Calculated properties

Q: What does PBE+U give for NiTa2O6 [P42/mnm]?
A: The calculated direct band gap is 2.96 eV.